[r2SCAN+rVV10] XeF2 adsorbed on amorphous HfO2 with 6.7 F per nm², coverage 0.84 per nm², reacted: split into Xe (unbound) and 2 × F (on Hf), 2 Xe-F bonds opened (remark: not checked against measurements; one small patch, and a learned potential made the glass; the surface is metastable, as it has a lower form; other products may be lower): energy change on reactive adsorption of the gas-phase molecule (negative if exothermic) = -2.54 eV